Computed values

compound & space group & system & theory & remark & result \\
\hline
ordered In0.6Al0.4Sb & Cm & neutral antisite In on the Al sublattice (site 1 of 2), 30-site supercell & DFT-r2SCAN & - & mean outward shift of the defect site's first shell of neighbours 0.123 Å; largest shift of a host atom 0.137 Å \\
Nb7Rh & R-3m & neutral antisite Rh on the Nb sublattice (site 1 of 3), 32-site supercell & DFT-r2SCAN & - & mean outward shift of the defect site's first shell of neighbours -0.010 Å; largest shift of a host atom 0.076 Å \\
Nb8Pd & I4/mmm & neutral Nb vacancy defect (8-fold site), 27-site supercell & DFT-r2SCAN & - & mean outward shift of the defect site's first shell of neighbours -0.054 Å; largest shift of a host atom 0.106 Å \\
Pd6CuIn5 & C2/m & neutral antisite Cu on the In sublattice (site 3 of 3), 24-site supercell & DFT-r2SCAN & - & mean outward shift of the defect site's first shell of neighbours -0.022 Å; largest shift of a host atom 0.073 Å \\
Cd8SSeTe6 & Cm & neutral Te vacancy defect (site 5 of 6), 32-site supercell & DFT-r2SCAN & - & mean outward shift of the defect site's first shell of neighbours -0.352 Å; largest shift of a host atom 0.852 Å \\
NbMo6 & R-3 & neutral Mo-on-Nb antisite, 35-atom cell & DFT-r2SCAN & - & mean outward shift of the defect site's first shell of neighbours -0.019 Å; largest shift of a host atom 0.025 Å \\
Sc2Pt4AlGe & Amm2 & neutral Pt vacancy defect (next to 1 Al, 2 Ge, 4 Pt and 4 Sc), 24-site supercell & DFT-r2SCAN & - & mean outward shift of the defect site's first shell of neighbours -0.037 Å; largest shift of a host atom 0.214 Å \\
Pt5S4Se6 & P-3m1 & neutral Se-on-Pt antisite (site 1 of 3), 45-atom cell & r²SCAN+D3(BJ) & - & mean outward shift of the defect site's first shell of neighbours 0.123 Å; largest shift of a host atom 0.148 Å \\
Ti9ZnIn2 & P4/mmm & neutral antisite Zn on the In sublattice, 24-site supercell & DFT-r2SCAN & - & mean outward shift of the defect site's first shell of neighbours -0.048 Å; largest shift of a host atom 0.079 Å \\
Y5Sc3 & P4mm & neutral Sc vacancy (next to 6 Sc and 6 Y), 32-atom cell & DFT-r2SCAN & - & mean outward shift of the defect site's first shell of neighbours 0.008 Å; largest shift of a host atom 0.394 Å \\
Cd5ZnS5Te & Cm & neutral S vacancy defect (site 5 of 5), 36-site supercell & DFT-r2SCAN & - & mean outward shift of the defect site's first shell of neighbours -0.023 Å; largest shift of a host atom 0.831 Å \\
La3B4 & Immm & neutral B vacancy defect (site 1 of 2), 35-site supercell & DFT-r2SCAN & - & mean outward shift of the defect site's first shell of neighbours 0.279 Å; largest shift of a host atom 0.304 Å \\
Ti2NAs & R3m & neutral As vacancy defect, 28-site supercell & DFT-r2SCAN & - & mean outward shift of the defect site's first shell of neighbours 0.021 Å; largest shift of a host atom 0.108 Å \\
Ca2Pd4Ga3Sn & P-4m2 & neutral Ga vacancy (4-fold site), 30-atom cell & DFT-r2SCAN & - & mean outward shift of the defect site's first shell of neighbours 0.150 Å; largest shift of a host atom 0.160 Å \\
Pt5In & C2/m & neutral In vacancy defect, 36-site supercell & DFT-r2SCAN & - & mean outward shift of the defect site's first shell of neighbours -0.073 Å; largest shift of a host atom 0.094 Å \\
Tl2PbHfS4 & C2/c & neutral antisite Hf on the Pb sublattice, 32-site supercell & DFT-r2SCAN & - & mean outward shift of the defect site's first shell of neighbours -0.303 Å; largest shift of a host atom 0.386 Å \\
Y5Ag2In & I4/mcm & neutral In vacancy defect, 32-site supercell & DFT-r2SCAN & - & mean outward shift of the defect site's first shell of neighbours 0.071 Å; largest shift of a host atom 0.146 Å \\
PtNiAl2 & I-4m2 & neutral Ni vacancy defect, 36-site supercell & DFT-r2SCAN & - & mean outward shift of the defect site's first shell of neighbours -0.017 Å; largest shift of a host atom 0.088 Å \\
La2Pd3AuAs4 & P-4m2 & neutral Pd vacancy defect (5-fold site), 30-site supercell & DFT-r2SCAN & - & mean outward shift of the defect site's first shell of neighbours -0.125 Å; largest shift of a host atom 0.231 Å \\
TlTaF6 & R-3m & neutral F vacancy defect, 24-site supercell & DFT-r2SCAN & - & mean outward shift of the defect site's first shell of neighbours 0.281 Å; largest shift of a host atom 0.933 Å \\
Tl5Te2Br & I4/mcm & neutral antisite Tl on the Te sublattice, 32-site supercell & DFT-r2SCAN & - & mean outward shift of the defect site's first shell of neighbours 0.001 Å; largest shift of a host atom 0.228 Å \\
Zr3IrN & Cmcm & neutral Ir vacancy defect, 30-site supercell & DFT-r2SCAN & - & mean outward shift of the defect site's first shell of neighbours -0.012 Å; largest shift of a host atom 0.089 Å \\
ordered Sn0.375Ge0.25Si0.375 & P3m1 & neutral Ge vacancy defect (next to 4 Si), 32-site supercell & DFT-r2SCAN & doubtful: the cell's symmetry or starting geometry may have kept it from a lower structure & mean outward shift of the defect site's first shell of neighbours -0.627 Å; largest shift of a host atom 2.190 Å \\
HfZr2Rh2NiAl3 & Cm & neutral Al vacancy defect (site 1 of 2), 27-site supercell & DFT-r2SCAN & - & mean outward shift of the defect site's first shell of neighbours -0.017 Å; largest shift of a host atom 0.259 Å \\
Pt3NiAl5 & P3m1 & neutral antisite Al on the Ni sublattice, 36-site supercell & DFT-r2SCAN & doubtful: a label or description may not fit the structure that was computed & mean outward shift of the defect site's first shell of neighbours 0.020 Å \\
CuNiIrS4 & Imma & neutral Cu vacancy defect, 28-site supercell & DFT-PBEsol & - & mean outward shift of the defect site's first shell of neighbours 0.027 Å; largest shift of a host atom 0.081 Å \\
BaZnCr2O8 & R-3 & neutral O vacancy defect (2-fold site), 36-site supercell & DFT-HSE06 & doubtful: a label or description may not fit the structure that was computed & mean outward shift of the defect site's first shell of neighbours -0.353 Å \\
BaMgPF & P4/nmm & neutral Mg vacancy defect, 64-site supercell & DFT-r2SCAN & - & mean outward shift of the defect site's first shell of neighbours 0.068 Å; largest shift of a host atom 0.071 Å \\
CaCu2Al2 & I4/mmm & neutral Al vacancy (4-fold site), 30-atom cell & DFT-r2SCAN & - & mean outward shift of the defect site's first shell of neighbours -0.023 Å; largest shift of a host atom 0.276 Å \\
Y2Pd4CuGa3 & P-4m2 & neutral antisite Cu on the Ga sublattice (5-fold site), 40-site supercell & DFT-r2SCAN & - & mean outward shift of the defect site's first shell of neighbours 0.012 Å; largest shift of a host atom 0.196 Å \\
ZrCd3 & Pm-3m & neutral antisite Cd on the Zr sublattice, 32-site supercell & DFT-r2SCAN & - & mean outward shift of the defect site's first shell of neighbours 0.021 Å; largest shift of a host atom 0.021 Å \\
ScNbCo2Sb2 & Pmn2_1 & neutral antisite Sc on the Nb sublattice, 24-site supercell & DFT-r2SCAN & - & mean outward shift of the defect site's first shell of neighbours 0.110 Å; largest shift of a host atom 0.145 Å \\